Computed values

Crystal	Symmetry	Method	Calculated bandgap energy [eV]
Al$_4$Si$_3$GeP$_4$	No. 8	HSE06	1.52